α-cristobalite SiO2(101) surface with 4.9 single silanols/nm², etch step (*O)SiF(CH3)2 + HCl(g) → *OH + SiClF(CH3)2(g) (HCl breaking the last Si-O back bond), 1.63 nm² supercell / transition-state theory on RPBE//r2SCAN+rVV10 (remark: r2SCAN+rVV10 missed its lab check on barriers) / log10 of the reaction rate per free site in s⁻¹ from the gas phase at 1 Torr and 25 °C: -18.9 / log10 of the reaction rate per free site in s⁻¹ from the gas phase at 1 Torr and 250 °C: -9.6 / log10 of the reaction rate per free site in s⁻¹ from the gas phase at 1 Torr and 600 °C: -4.6